Simulation summary

Formula  Symmetry  Case  Theory  Remark  Result
monoclinic zirconia  P2$_1$/c, no. 14  C–Sr defect pair (C$_{O}$–Sr$_{Zr}$)  HSE06  C_O–Sr_Zr(+4) is lower with its parts further apart; the host may rearrange around C_O–Sr_Zr(+4); C_O–Sr_Zr(+4) may not be converged  metastable (4+/3+) defect level above the top of the valence band 3.26 eV; metastable (4+/3+) defect level below the bottom of the conduction band 1.95 eV
diamond cubic Si  Fd-3m  Ga on Si's site next to Sb on Si's site  HSE06  -  magnetic moment (q = 0) 0 Bohr magnetons
Zr5Ge4  P41212  (001) surface, ending in Zr over Zr and Ge and, on the other side, ending in Zr over Ge  r²SCAN  -  γ$_{avg}$ 1.82 J/m2; average of the principal surface stresses (mean of both faces, tension positive) 1.6 N/m
SrSnS$_2$  P2$_1$/c, no. 14  (010) surface, SrSnS-terminated, with S beneath  r2SCAN+rVV10  -  surface formation energy 0.4 J/m2
Ti8AlC4  I4/m  dilute Mg solute  r²SCAN  it replaces Al; with a chemical potential of -0.95 eV for the replaced atom  solution energy relative to the elemental solute 0.03 eV
BaUTiO$_6$  P2$_1$/c, no. 14  (011) surface, Ba-terminated, with O, O and TiO beneath, from the bulk band edges  r²SCAN  -  ionization potential (IP) 5.6 eV
tetragonal tin monoxide  -  O interstitial, at the allowed chemical potentials that minimize its formation energy  r2SCAN+rVV10 with HSE06 band edges  further charges may be stable  E$_{form}$ at the VBM (q = 0) 1.17 eV; E$_{form}$ at the VBM (q = -1) 2.34 eV
Ba6NiPd  P-31c  (0001) surface, ending in 3 Ba over Ni and, on the other side, ending in Pd over 3 Ba  r²SCAN  -  γ$_{avg}$ 0.47 J/m2; average of the principal surface stresses (mean of both faces, tension positive) -0.2 N/m